Calculated properties

When the (110) surface of Ag2Cr2SnS6 (C2/m) (10.3 Å film) is calculated with PBEsol+DMFT, the calculated band gap is 0.63 eV.